Simulation summary

Task: estimate the PBEsol on rescaled r2SCAN geometries result for an isolated [2-1-10] nanowire with a diameter of 0.49 nm, made of Al3Pd2 (space group P-3m1) (longitudinal transport at 300 K, one 5-atom Al3Pd2 unit per period) (remark: not checked against measurements; partly reconstructed from the ideal cut).
Answer: ballistic conductance (Fermi level shifted by -0.2 eV) 2.94 G₀, ballistic conductance (Fermi level shifted by -0.1 eV) 3.00 G₀, ballistic conductance (Fermi level shifted by +0.1 eV) 2.99 G₀ and ballistic conductance (Fermi level shifted by +0.2 eV) 2.91 G₀

Task: estimate the RPBE on rescaled r2SCAN geometries result for an isolated [100] nanowire with a diameter of 0.47 nm, made of AlSc (space group Pm-3m) (longitudinal transport at 300 K, one 3-atom Al2Sc unit per period) (remark: not checked against measurements; the relaxation wasn't fully converged).
Answer: ballistic conductance (Fermi level shifted by -0.2 eV) 2.21 G₀, ballistic conductance (Fermi level shifted by -0.1 eV) 2.78 G₀, ballistic conductance (Fermi level shifted by +0.1 eV) 2.51 G₀ and ballistic conductance (Fermi level shifted by +0.2 eV) 2.84 G₀

Q: What does RPBE on rescaled r2SCAN geometries give for an isolated [0001] nanowire with a diameter of 0.61 nm, made of Al3Cu2 (space group P-3m1) (longitudinal transport at 300 K, one 10-atom Al6Cu4 unit per period) (remark: not checked against measurements; partly reconstructed from the ideal cut)?
A: The ballistic conductance (Fermi level shifted by -0.2 eV) is 3.40 G₀, the ballistic conductance (Fermi level shifted by -0.1 eV) is 1.46 G₀, the ballistic conductance (Fermi level shifted by +0.1 eV) is 0.520 G₀ and the ballistic conductance (Fermi level shifted by +0.2 eV) is 2.31 G₀.

Task: estimate the r²SCAN result for an isolated [100] nanowire with a diameter of 0.45 nm, made of PdSi (space group Pnma) (longitudinal transport at 300 K, one 6-atom Pd3Si3 unit per period) (remark: not checked against measurements; partly reconstructed from the ideal cut; gapped, so only thermal carriers conduct and the value is very unsure).
Answer: ballistic conductance 0.0008 G₀, ballistic conductance per cross-sectional area 0.0004 ×10¹⁵ S/m², ratio to the bulk's ballistic conductance per area 0.0006 and ratio to the bulk's conductivity (at the same constant relaxation time) 0.0001

Task: estimate the r²SCAN result for an isolated [100] nanowire with a diameter of 0.94 nm, made of AlCu3 (space group Pmmn) (24-atom periodic unit of composition Al6Cu18, a shorter than b, T = 300 K, axial transport) (remark: not checked against measurements).
Answer: ballistic conductance 8.27 G₀, ballistic conductance per cross-sectional area 0.929 ×10¹⁵ S/m², ratio to the bulk's ballistic conductance per area 0.884 and ratio to the bulk's conductivity (at the same constant relaxation time) 0.808

Q: What does r²SCAN give for an isolated [100] nanowire with a diameter of 1.3 nm, made of HfSi2 (space group Cmcm) (longitudinal transport at 300 K, one 30-atom Hf10Si20 unit per period) (remark: not checked against measurements; partly reconstructed from the ideal cut)?
A: The ballistic conductance is 4.08 G₀, the ballistic conductance per cross-sectional area is 0.238 ×10¹⁵ S/m², the ratio to the bulk's ballistic conductance per area is 0.652 and the ratio to the bulk's conductivity (at the same constant relaxation time) is 0.245.

Task: estimate the PBEsol on rescaled r2SCAN geometries result for an isolated [010] nanowire with a diameter of 0.81 nm, made of Ni2Si (space group Pnma) (longitudinal transport at 300 K, one 18-atom Ni12Si6 unit per period) (remark: not checked against measurements; partly reconstructed from the ideal cut).
Answer: ballistic conductance (Fermi level shifted by -0.2 eV) 4.80 G₀, ballistic conductance (Fermi level shifted by -0.1 eV) 4.37 G₀, ballistic conductance (Fermi level shifted by +0.1 eV) 4.55 G₀ and ballistic conductance (Fermi level shifted by +0.2 eV) 4.16 G₀